Simulation summary

- O on C's site with added H near the interface of SiO2 on 4H-SiC(11-20), 2.5 Å into the 4H-SiC from interface 1: HISS (remark: one site in one model; a metastable level in HSE06; the same calculation in HSE06 missed its lab check) Et − Ev (+1/0), 4H-SiC 3.33 eV, Et − Ev (0/-1), 4H-SiC 2.77 eV